First-principles data

Task: estimate the r²SCAN result for Sr2BN2Cl (Pnma) (600 K).
Answer: third-order force as a percentage of the second-order force for classical thermal displacements 24, percent 4-phonon contribution to τ⁻¹ of heat-carrying phonons 25 and 100 × κC/(κP + κC) 26